| Crystal | Space group | Method | Formation energy [eV per atom] |
|---|---|---|---|
| BaSr₂Y₂Cu₂PtO₁₀ | #12 | r²SCAN+U | -2.5 |